Computed values

Task: estimate the DFT (LDA) result for TaTiCo4Al10 in C2/m (remark: doubtful: it includes the strain energy of another functional's geometry).
Answer: mixing energy relative to TiCo2Al5 and TaCo2Al5 in the P2/m structure 0.534 meV per atom